Computed values

[CCSD(T)//ωB97X-D3(BJ)] gaseous GaH2(NEt2), name: (diethylamido)dihydridogallium (remark: not checked against measurements): adiabatic IP = 7.82 eV
[r2SCAN-D4//ωB97X-D3(BJ)] gaseous AlEt2Cl, name: chlorodiethylaluminium: adiabatic IP = 8.46 eV
[ωB97M-V//ωB97X-D3(BJ)] gaseous Sc, name: scandium atom (remark: not checked against measurements): adiabatic IP = 6.47 eV
[ωB97M-V//ωB97X-D3(BJ)] gaseous MoBr(CO)4, name: bromotetracarbonylmolybdenum (remark: not checked against measurements; a ground state's spin is unsure): adiabatic IP = 7.91 eV
[B2GP-PLYP-D3(BJ)//ωB97X-D3(BJ)] gaseous Ga(CF3), name: (trifluoromethyl)gallium (remark: not checked against measurements): adiabatic IP = 8.49 eV, VEA = 0.51 eV, adiabatic electron affinity E_ea = 0.59 eV, vertical detachment energy (VDE) of the anion = 0.65 eV
[r2SCAN-D4//ωB97X-D3(BJ)] gaseous RhBr3, name: rhodium tribromide (remark: not checked against measurements; a ground state's spin is unsure; the ion may have a lower form): adiabatic IP = 8.83 eV
[ωB97M-V//ωB97X-D3(BJ)] gaseous H5B3N3 (SMILES [B]1NBNBN1) (remark: not checked against measurements): adiabatic IP = 6.55 eV
[CCSD(T)//ωB97X-D3(BJ)] gaseous VI2, name: vanadium diiodide (remark: not checked against measurements; spin-contaminated): adiabatic IP = 8.51 eV